DFT results

hybrid DFT (HSE06) predicts that Y4Te3SeF4 (#8) (remark: doubtful: it includes the strain energy of another functional's geometry) has a mixing energy relative to YSeF and YTeF in the R-3m structure of 6.497 meV per atom.